Calculated properties

DFT-PBEsol run on (001)-oriented FeSi-type RuSi surface (P2_13, cubic), film thickness 21.3 Å finished: work function = 4.8 eV
PBEsol+D3(BJ) run on antifluorite Mg2Ge (Fm-3m), (311) surface, 5.8 Å film (remark: doubtful) finished: work function = 4.2 eV
DFT-PBE run on InSb, (100) film, about 12 Å thick finished: work function = 4.3 eV
DFT-PBEsol run on As3P (R-3m), (10-11) surface, 5.4 Å film finished: work function = 4.1 eV
DFT-PBEsol run on (110)-oriented tetragonal CoRu surface (P4/mmm, tetragonal), film thickness 3.6 Å finished: work function = 4.9 eV
SCAN run on BiSbTe3, Cl_Te (next to 2 Bi and 1 Sb) in a sheet, substitution level 1/12 (remark: doubtful) finished: work function = 4.7 eV
PBE+SOC run on ZrSeTe, Y_Zr in a sheet, 8.33% Y substitution finished: work function = 5.0 eV
DFT-PBE run on (001)-oriented FeB-type HfSi surface, film thickness 13.1 Å finished: work function = 4.0 eV
DFT-PBEsol run on (10-10)-oriented trigonal Ti2HfCN2 surface (P-3m1, trigonal), film thickness 8.0 Å finished: work function = 4.1 eV
DFT-PBE run on (100)-oriented orthorhombic CoPdGe2 surface (Pmn2_1, orthorhombic), film thickness 6.8 Å finished: work function = 4.4 eV
DFT-PBEsol run on (111)-oriented CaF2-type NiSi2 surface, film thickness 12.4 Å finished: work function = 4.6 eV [experiment: NiSi2 (Fm-3m): work function = 5.03 eV]
DFT-PBE run on Ge2SSe3, sheet (remark: doubtful) finished: work function = 5.5 eV